ωB97X-D3(BJ) gives the gas-phase oxidative addition Ru(C2H5)Cp(CO) + CH3OH → RuH(C2H5)(CH3O)Cp(CO) an entropy of the singlet transition state relative to the separated reactants at 298 K and 1 bar of -172.1 J/(mol K) and a zero-point energy of the singlet transition state relative to the separated reactants of -2.0 kJ mol⁻¹.
transition-state theory on ωB97M-V//r2SCAN+rVV10 with a CCSD(T) cluster correction gives the reaction BCl3(g) + H* → BCl2* + HCl(g) (exchange with a surface group; the two bonds swap partners) at a surface Ge atom next to Si on Si(001)-2x1:H (in-plane supercell area 2.36 nm²) (remark: not checked against measurements) a log10 of the rate constant in s⁻¹ from the adsorbed state at 800 °C of 5.1.
RPBE on rescaled PBEsol geometries gives an unsupported 2.94-nm-thick nanosheet with (100) faces, made of Pt in Fm3̄m, no. 225 (15 monolayers) (remark: not checked against measurements) an E − E_bulk per atom at 0 K of 0.107 eV per atom and an energy relative to bulk, normalised to the nominal surface area (T = 0 K) of 1.61 J/m².
RPBE gives diffusion of the Ni vacancy in bulk NiAl (remark: the same calculation in r2SCAN missed its lab check) a migration energy of 2.38 eV.
LAK on r2SCAN geometries gives an O atom (bonded to 1 In, 1 Ga and 1 Zn; 3.86 Å from the defect) at an O vacancy holding one H (charge -1; as H on metal; the missing O was bonded to 2 In, 1 Ga and 1 Zn; nearest metals Ga at 1.7 Å, Zn at 2.6 Å, In at 2.6 Å, In at 3.0 Å and Zn at 3.4 Å) in low-density amorphous InGaZnO₄ (4.75 g/cm³) (remark: such values missed their lab check; a learned potential made the glass; it may ionize in a larger cell; metals trap two of the electrons, and in HSE06 such forms are almost never as stable as charge +1; includes a lasting rearrangement of the glass) a C_Q(¹⁷O) of 4.79 MHz.
HSE06 on r2SCAN+rVV10 geometries gives Sr on the Hf sublattice paired with a missing O atom at the 180° ferroelectric domain wall on (100) in polar orthorhombic (Pca2₁) HfO₂ (with the tetragonal pattern reversed and the polar layers in register, charge 0, defect at (0, 0, 0) and (0.25, -0.25, 0.25) of the non-polar parent's cell, 3-fold O site, one defect per 51 Å² of wall, wall moving with oxygen crossing the cation plane) (remark: not checked against measurements; the wall slides freely from some places; the top may be too high, as the path runs back on itself) a maximum cumulative energy rise as the domain wall passes the defect, easier direction of 1.544 eV and a highest overall energy barrier for domain-wall motion past the defect in the harder direction of 1.556 eV.
ωB97M-V//ωB97X-D3(BJ) predicts that gaseous B(AsH3)⁻ (triplet, in loosely held pieces, anion of: (arsine)boron) (remark: the singlet is spin-contaminated, so the true gap is probably about twice this) has a singlet energy relative to the triplet (without ZPE) of 0.45 eV.
ωB97M-V//ωB97X-D3(BJ) predicts that gaseous AlH(SiH3) (name: hydrido(silyl)aluminium) has a weight of Al-centered 3p orbitals in the relaxed anion's excess-electron orbital of 45 %, a weight of Al-centered 3s orbitals in the relaxed anion's excess-electron orbital of 31 %, a weight of Si-centered 3p orbitals in the relaxed anion's excess-electron orbital of 9 %, a weight of H-centered 1s orbitals in the relaxed anion's excess-electron orbital of 8 %, a fraction of the relaxed anion's excess-electron orbital outside the occupied free-atom shells of 5 % and a r_rms (added-electron orbital, anion at its optimized geometry) of 2.2 Å.
LAK on r2SCAN geometries gives an O atom (bonded to 2 In and 1 Ga; 1.57 Å from the defect) at an O vacancy (charge +2; the missing O was bonded to 1 In and 2 Ga; nearest metals Ga at 2.1 Å, In at 2.3 Å, Ga at 2.8 Å, In at 3.4 Å and Ga at 3.4 Å) in a-In-Ga-O (cation ratio In:Ga = 3:1) (remark: such values missed their lab check; a learned potential made the glass; includes a lasting rearrangement of the glass) a C_Q(¹⁷O) of 4.89 MHz.
ωB97X-D3(BJ) predicts that gaseous NH2⁺ (triplet, cation of: amino radical) has a N–H distance (center to ligand) of 1.037 Å and a H–N–H interatomic angle of 153 °.
HSE06 gives a Ru interstitial in diamond cubic Si (charge 0, spin 1, about Td symmetry, nucleus: Ru with 10 Si at 2.43 to 2.74 Å, part of the defect and with the most spin) (remark: not checked against measurements) an e²Qq/h for ¹⁰¹Ru of 0.00 MHz.
PBEsol predicts that interstitial Ni in 3C-SiC in F-43m (neutral) has a Ni self-force constant (same in all directions) of 13.7 eV/Å².
r2SCAN+rVV10 predicts that the band of the bend of OH bonded to Si (mixed with the Si-O stretch of OH bonded to Si; motion of the slab's own bonds; the 3rd highest in wavenumber of 3 such; one mode per cell) at the reacting site before the step O-H* + O-SiMe2(NMe2)* → (O)2SiMe2* + HNMe2 (earlier: SiMe2(NMe2)2 binds at O-H and loses NMe2 as HNMe2) on amorphous SiO2 with 4.1 OH per nm² (1.5 nm² cell) (remark: such values missed their lab check in r2SCAN+rVV10; one small patch, and a learned potential made the glass) has a harmonic vibrational frequency of 1046 cm⁻¹.
r2SCAN+rVV10//rev-vdW-DF2 predicts that cyclo[C(CH₃)CH₂CH₂CH₂CHCH]_ads → cyclo[C(CH₃)CH₂CH₂CHCHCH]_ads + H_ads at the molybdenum (110) surface (remark: not checked against measurements) has a Δ_rE for separately adsorbed species of -0.70 eV.
ωB97M-V/C-PCM//B3LYP-D4 predicts that the aqueous cleavage of the Si-N bond of SiF3-NHSiH3 (a cluster model of silicon nitride) by NH2OH (by its O) (associative alternative to the lowest reaction path identified, at 1 M etchant with 3 more explicit waters) (remark: this method missed its lab check; rough, as a constrained structure stands in for a saddle; ωB97M-V's Si-N barriers are far below those from measured etch rates) has an effective activation Gibbs energy at 25 °C (maximum rise above the lowest preceding minimum, reactants included) of 47.6 kJ mol⁻¹.
r2SCAN+rVV10 predicts that a free-standing (110) film of 3 cation layers cut from rutile (P42/mnm) GeO2 (bare) (remark: not checked against measurements) has an eff. coordination no., cation layer 1 from the surface, avg. of both faces of 5.3 and an eff. coordination no., cation layer 2 from the surface, avg. of both faces of 6.0.